clean (110)-oriented InP surface, S atom (in F3S, which has no bond to the surface; bonded to 3 F) of reacted SF6 (split into F3S (with no bond to the surface), 2 × F (on In) and F (on P)), coverage 0.68 × 10¹⁴ cm⁻² by r2SCAN+rVV10 (remark: other products may be lower) => shortest S-F bond distance 1.53 angstrom, longest S–F bond length 1.58 angstrom, height along the surface normal, measured from the adsorbate-free slab's topmost heavy atom 2.5 angstrom